Computed values

We ran DFT (r2SCAN) on Ca3NiZn in No. 12 and found that its maximum ρλ over the transport axes is 34.0 ×10⁻¹⁶ Ω m².
We ran DFT (r2SCAN) on VRh4CuGa2 in No. 123 and found that its maximum ρλ over the transport axes is 24.7 ×10⁻¹⁶ Ω m² and its transport spin polarisation is -4 %.
We ran r²SCAN+rVV10 on BaSrPtZn in R3m and found that its maximum ρλ over the transport axes is 34.3 ×10⁻¹⁶ Ω m².
When YAuGa4 in No. 63 is calculated with DFT (r2SCAN), the maximum ρλ over the transport axes is 19.8 ×10⁻¹⁶ Ω m².
When MgPd4Ga3 in No. 166 is calculated with DFT (r2SCAN), the maximum ρλ over the transport axes is 18.7 ×10⁻¹⁶ Ω m².
When Pd3InAl in No. 11 is calculated with DFT (r2SCAN), the maximum ρλ over the transport axes is 18.6 ×10⁻¹⁶ Ω m².
We ran DFT (r2SCAN) on TiPd3Au4 in Immm and found that its maximum ρλ over the transport axes is 32.4 ×10⁻¹⁶ Ω m².
We ran DFT (r2SCAN) on YbHgO2 in No. 166 and found that its maximum ρλ over the transport axes is 116 ×10⁻¹⁶ Ω m².
We ran DFT (r2SCAN) on ThCrB4 in No. 55 and found that its maximum ρλ over the transport axes is 60.3 ×10⁻¹⁶ Ω m².
We ran DFT (r2SCAN) on LaRh2GeSi in No. 107 and found that its maximum ρλ over the transport axes is 21.8 ×10⁻¹⁶ Ω m².
We ran DFT (r2SCAN) on Hf3Fe2Ir in No. 123 and found that its maximum ρλ over the transport axes is 15.9 ×10⁻¹⁶ Ω m² and its transport spin polarisation is 61 %.
We ran r²SCAN+rVV10 on Nb2PtSe4S2 in No. 12 and found that its maximum ρλ over the transport axes is 989 ×10⁻¹⁶ Ω m².